Calculated properties

PBE run on ScCo3B2 (space group P6/mmm), +0.75% biaxial strain in the (11-20) plane finished: strain normal to the (11-20) plane = -0.501 %
PET-OMAD-S (machine-learned potential) run on Bi₂SeTe₂ (space group #166) (remark: doubtful: it includes the strain energy of another functional's geometry) finished: formation energy = -0.30 eV/atom; vs experimental value: formation enthalpy = -112 kJ/mol, or -0.232 eV/atom